{"formula": "monoclinic Au₂BiAsO₈", "sg": "C2", "case": "ε_[100] = +2%, uniaxial", "xc": "CHGNet 0.3.0 (machine-learned potential)", "V/N [Å^3/atom]": 17.0}
{"formula": "cubic Ba₂CaOsO₆", "sg": "Fm3̄m", "case": "pressurized to 3 GPa", "xc": "WC", "near-Fermi-level density of states (DOS, window half-width ≈ 0.2 eV) [states/eV per atom]": 0.533, "degree of spin polarisation around EF [%]": 51.45, "largest local spin magnetic moment μ_spin [μB]": 0.864}